formula; space group; system; functional; result
Na4CdAs2; R-3m; +1.2% biaxial strain in the (0001) plane; PBEsol; computed E_g^dir 0.596 eV
W₂MoS₂Se₂Te₂; P3m1; -1.5% (0001) biaxial strain; HSE06+D3(BJ); "computed E_g^dir 0.717 eV; median optical transition energy 4.190 eV"